With DFT (r2SCAN), we obtain for a neutral H interstitial in BaSrTiSnO6 in Pmm2 (30-atom cell) a total spin magnetic moment of the cell of 1 μB and a highest spin moment of any atom of 0.336 μB.
Calculations on the (0001) surface of Sc2O3 in P-3m1 (5.5 Å film) with DFT (PBE) (remark: doubtful: it includes the strain energy of another functional's geometry) yield a surface energy σ of 0.4 J/m².
With DFT (PBEsol), we obtain for Vac_In^0 in InGaCdO4 in R3m, rhombohedral (supercell of 28 atoms) a computed maximum gap around the Fermi energy of 0.881 eV and a computed HOMO-LUMO energy gap ΔE_HL of 0.000 eV.
With DFT (LDA), we obtain for Ga3PAsSb (11-20) in P3m1, trigonal (6.1-Å-thick slab) a computed energy gap of 0.2 eV.
Calculations on RhPb2 in I4/mcm, tetragonal with DFT (PBE) yield a lattice constant a of 6.799 Å and a c lattice constant of 5.914 Å. In experiments on RhPb2 (I4/mcm), a = 6.664, c = 5.865 Å (C16 type).
With DFT (PBE), we obtain for a (001) slab of ZrNi (ca. 8 Å thick, outermost nickel exchanged for silicon) a work function φ of 3.9 eV.
With DFT (PBE), we obtain for the (11-20) surface of Ga2PSb in P3m1 (6.1 Å film) a VBM depth below vacuum of 4.9 eV.
With DFT (PBEsol), we obtain for Vac_Ba^0 (site 2 of 2) in Ba3CaRu2O9 in P-3m1, trigonal (supercell of 30 atoms) (remark: doubtful) a near-Fermi-level density of states (DOS, window half-width ≈ 0.4 eV) of 0.524 states/eV per atom.
With DFT (r2SCAN), we obtain for the (100) surface of MoGe2 in Pnma (9.5 Å film) a work function φ of 4.9 eV.
With DFT (r2SCAN), we obtain for Sn_Y in AgAuY2O4 in P-6m2, hexagonal (1 of 8 replaced) a computed maximum gap around the Fermi energy of 1.246 eV and a computed HOMO-LUMO energy gap ΔE_HL of 0.000 eV.
Calculations on Cu2Sb-type manganese aluminum germanide (100) (7.7-Å-thick slab) with DFT (PBEsol) yield a near-Fermi-level density of states (DOS, window half-width ≈ 0.2 eV) of 0.661 states/eV per atom, a spin polarization near the Fermi level of -13.40 % and a highest spin moment of any atom of 2.546 μB.
Calculations on ordered Cd0.5Zn0.5S (11-20) in R3m, rhombohedral (3.9-Å-thick slab) with DFT (PBEsol) yield a VBM depth below vacuum of 6.2 eV.
Calculations on InSc2BN4 (010) in Cm, monoclinic (3.4-Å-thick slab) with DFT (r2SCAN) (remark: doubtful: the cells may differ in a second way, such as a distortion that only some of them made, so their differences needn't come from the stated change) yield a computed energy gap of 1.8 eV.
Calculations on a neutral Cu vacancy in delafossite CuGaO2 in R-3m (28-atom cell, from the pure elements) with DFT (PBEsol) yield a ΔE_f of 1.1 eV.
Calculations on a 2D sheet of palladium(II) bromide (PdBr2) in R-3m, rhombohedral (thickness of 2 layers) with DFT (LDA) yield a cleavage energy E_cl of 0.3 J/m².
With DFT (PBE), we obtain for the (110) surface of BaSrSi4 in C2221 (6.7 Å film) a computed energy gap of 0.0 eV.
With PBE+rVV10L, we obtain for a (001) slab of PtCu2Al2 (thickness ≈ 13 Å, indexed as {110} in the underlying tetragonal cell, Ni substituted for the outermost Cu) a work function φ of 4.3 eV.
With PBE+D3(BJ), we obtain for CuAl3 in P-3m1, trigonal a computed energy gap of 0.0 eV.
Calculations on the (001) surface of rock-salt TiN in Fm-3m (10.5 Å film) with DFT (PBEsol) yield a mean NN distance of 2.058 Å, a z_max − z_min of the slab's atomic positions of 8.533 Å and a shortest interatomic contact of 1.990 Å.
With DFT (PBE), we obtain for ZnCuF4 in I4/mcm, tetragonal a maximum zone-centre vibrational frequency of the computational cell of 492.9 cm-1 and a highest spin moment of any atom of 0.708 μB.
With PW91, we obtain for L12 Ag3In (111) (7.3-Å-thick slab) (remark: doubtful: it includes the strain energy of another functional's geometry) a surface energy σ of 0.6 J/m².
Calculations on bismuth oxytelluride (Bi2O2Te) in I4/mmm, tetragonal with DFT (PBE) yield an atomic volume of 21 Å3/atom.
Calculations on Zr_Ti in TiFeSb in F-43m, cubic (1 of 8 replaced) with DFT (PBE) yield a substitution energy E_sub of -0.1 eV.
With DFT (LDA), we obtain for Vac_Co^0 in CoNiSi4 in P4/mmm, tetragonal (24-atom cell, chemical potentials of the pure elements) (remark: doubtful: it includes the strain energy of another functional's geometry) a ΔE_f of 3.2 eV.